At the r²SCAN level, monoclinic Na3BN2 (space group P21/c, No. 14) shows a phonon cutoff frequency of 1729 cm⁻¹, a highest LO phonon frequency at Γ of 1729 cm⁻¹, an arithmetic mean of the phonon frequencies of 384 cm⁻¹, a Debye temperature Θ_D based on the mean phonon frequency ⟨ω⟩ of 737 K, a maximum phonon gap of 618 cm⁻¹ and a vibrational zero-point energy of 71.5 meV/atom.
At the r²SCAN level, LaBN2 (space group P-1) shows a La RMS displacement per axis at 298 K of 0.071 Å, a B RMS displacement per axis at 298 K of 0.071 Å and a N RMS displacement per axis at 298 K of 0.082 Å.
At the r2SCAN+U level, CaFeF5 (space group P21/c) (at 300 K) shows a median phonon MFP for thermal transport of 10 nm, a median group velocity of heat-carrying phonons of 2.4 km s⁻¹ and a median relaxation time τ of the heat carriers of 3.0 ps.
At the r2SCAN+U level, trigonal SrV2F6 (space group P-31m, No. 162) shows a specific heat c_v at 298 K of 0.637 J/(g K).